Calculated properties

Mg_3 on OH-covered monoclinic HfO2(-111) (terminal OH: 2.3 nm⁻², bridging OH: 2.3 nm⁻²), lowest-energy non-flat-lying structure / r2SCAN+rVV10 / smallest Mg-Mg separation within the cluster 3.16 angstrom / minimum distance to surface O atoms 2.03 angstrom / q_B(cluster) 1.81 e / μ_spin(cluster), Hirshfeld 0.5 μ_B / E_adh, frozen free-cluster reference (positive = bound) 1.99 eV